{"formula": "tetragonal CaBiSe2F", "sg": "P4/nmm", "xc": "HSE06+D3", "calculated min. direct gap [eV]": 0.88, "calculated band gap including spin-orbit coupling [eV]": 0.31, "density [g/cm3]": 6.24, "energy above the convex hull of competing phases [meV atom⁻¹]": 53}